Computed values

1. ordered Zn₂Sn₀.₅Si₀.₅O₄ (C2/m, no. 12): GGA-PBEsol volume 10.7 A^3/atom
2. FeGaSn (Cmce, no. 64): GGA-PBE lattice parameter a 10.85 Å, cell length b 6.344 Å, c-axis length 6.361 Å
3. YYbAl₂O₆ (P3̄m1, no. 164), applied [11̄00]–[0001] shear of +3.6%: GGA-PBEsol (remark: doubtful; 4f levels left out) calculated E_gap 3.60 eV
4. MgHg₂Te₃ (I4̄m2, no. 119), -0.8% uniaxial deformation along [110]: GGA-PBE (remark: doubtful: the gap is so narrow that the bands may be crossed or inverted) calculated E_gap 0.14 eV
5. Fe2RuPd (P4/mmm): GGA-PBEsol (remark: not the ground state) electronic DOS in a window of about ±0.2 eV centered on the Fermi energy 1.096 states/eV per atom, average v_F 2.965 10⁵ m/s, spin polarization near the Fermi level 1.91 %, highest spin magnetic moment among all atomic sites 2.398 μ_B
6. thortveitite-type Sc₂Si₂O₇, +3% (001) biaxial strain: GGA-PBE largest Si–ligand distance in the first coordination shell 1.652 Å, perpendicular strain ε_⊥ along the (001) normal -2.918 %
7. TaNbC (P-3m1), -0.75% biaxial strain in the (11-20) plane: r²SCAN volume 13.8 A^3/atom
8. CdHgSSe (P3m1): GGA-PBE (remark: without LO-TO splitting) highest optical phonon frequency at Γ 239 cm^-1
9. FeCoNi (Imm2, no. 44), +1% uniaxial deformation along [100]: MACE-MPA-0 (machine-learned potential) ΔE vs. the undeformed cell 0.612 meV per atom, σ (uniaxial, tension positive) 1.705 GPa
10. BaSrZrSnO₆ (F4̄3m, no. 216), -1% (001) biaxial strain: PET-MAD-S 1.6 (machine-learned potential) ΔE vs. the undeformed cell 3.284 meV per atom, direction-averaged in-plane stress σ_ip (positive for tension) -3.776 GPa
11. NaYBi₆ (P4/mmm, no. 123), -1% (001) biaxial strain: GGA-PBEsol lattice parameter a 4.778 Å, c-axis length 10.13 Å, D_calc 9.812 g/cm^3, mean nearest-neighbour (NN) spacing 3.378 Å, minimum first-shell coordination distance d_min of Y 3.378 Å, largest Y–ligand distance in the first coordination shell 3.470 Å
12. Zn3SeTe2 (Imm2): GGA-PBE calculated E_gap 0.92 eV
13. HfSiO4 (Fmmm), -1.6% uniaxial strain along [010]: optB88-vdW electron band mass 0.74 m_e
14. L10 NiFe (P4/mmm, no. 123): GGA-PBEsol electronic DOS in a window of about ±0.2 eV centered on the Fermi energy 0.633 states/eV per atom, average v_F 4.637 10⁵ m/s, spin polarization near the Fermi level -48.93 %, highest spin magnetic moment among all atomic sites 2.684 μ_B; vs measured: Fe0.5Ni0.5 (alloy, Fm-3m): ordered moment 2.6 μB (for Fe, neutron diffraction and magnetometry)
15. IrCu₃ (R3̄m, no. 166): LDA electronic DOS in a window of about ±0.2 eV centered on the Fermi energy 0.588 states/eV per atom, average v_F 4.731 10⁵ m/s
16. TiCoNiSi6 (P3m1), +2% uniaxial strain along [1-100], other dimensions held: r²SCAN (remark: doubtful: the average over energy may be far from the value at the Fermi level itself, and can even change the other way) electronic DOS in a window of about ±0.2 eV centered on the Fermi energy 0.235 states/eV per atom
17. ordered Ti₀.₅Hf₀.₅WSi₂ (Pmm2, no. 25): LDA D_calc 9.798 g/cm^3, mean nearest-neighbour (NN) spacing 2.564 Å, lattice parameter a 2.964 Å, cell length b 7.909 Å, c-axis length 5.107 Å, avg. NN distance at the Hf site (12 neighbors) 2.830 Å
18. Hf2Zr2N3 (R3m): AM05 (remark: doubtful: it includes the strain energy of another functional's geometry) E_f -1.75 eV atom⁻¹
19. MgMnS2 (P-4m2): GGA-PBE E_f -1.03 eV atom⁻¹
20. CuGaSSe (Cc, no. 9), +1.2% (100) biaxial strain: RPBE volume 22.7 A^3/atom
21. Al2CS (R3m), -3% biaxial strain in the (0001) plane: MACE-MPA-0+D3(BJ) (machine-learned potential) ΔE vs. the undeformed cell 29.46 meV per atom, direction-averaged in-plane stress σ_ip (positive for tension) -11.23 GPa
22. Au₃CuSn₄ (Pmma, no. 51), +1% uniaxial deformation along [001]: GGA-PBEsol largest Cu–ligand distance in the first coordination shell 2.728 Å
23. B2 MnZn (Pm-3m), -1.6% biaxial strain in the (001) plane: PW91 magnetic moment 0.00 μB per atom
24. MnFe₆Pt (P4/mmm, no. 123), +0.5% uniaxial deformation along [110]: GGA-PBEsol volume 11.7 A^3/atom
25. Ca2FeTaO6 (P4/mmm): WC (remark: doubtful: it includes the strain energy of another functional's geometry) E_f -2.58 eV atom⁻¹
26. ordered W₀.₂₅Mo₀.₇₅S₁.₅Se₀.₅ (Pmm2, no. 25): r²SCAN+rVV10 harmonic average of the effective mass of holes over crystal directions 0.765 m_e
27. Ge₃Si₁₁ (Imm2, no. 44), uniaxial strain ∥ [100]: +3%, transverse dimensions constant: GGA-PBE (remark: doubtful: the gap is so narrow that the bands may be inverted) harmonic average of the effective mass of holes over crystal directions 0.190 m_e
28. ordered InSe₀.₇₅S₀.₂₅ (P3m1, no. 156), ordered P3m1 structure with 17% unlike-atom pairs: PBE+D3(BJ) volume 28.3 A^3/atom
29. CoNi2Cu (P-6m2): PET-OMat-S (machine-learned potential) volume 11.0 A^3/atom
30. Ge2Sb2Te5 (P1), P1 order with 56% unlike pairs: GGA-PBE E_f -0.08 eV atom⁻¹; vs measured: Ge2Sb2Te5 (layered tetradymite-like, P-3m1): formation enthalpy -96.16 kJ/mol (298 K, silver-saturated, extrapolated from 455-505 K, EMF of galvanic cells)
31. HfPtSe4, sheet: SCAN electron affinity 4.87 eV
32. orthorhombic SiS2 (Ibam): PBE+D3(BJ) E_f -0.74 eV atom⁻¹; vs measured: formation enthalpy -250.6 kJ/mol, or -0.8658 eV/atom (298 K)